N at the Σ9 (114)[1-10] symmetric tilt grain boundary in bcc Mo, one solute atom per 0.84 nm² by r2SCAN meta-GGA (remark: this method missed its lab check) → ΔE_seg for the lowest-energy segregation site, bulk Mo interstitial reference (negative = attractive) -2.25 eV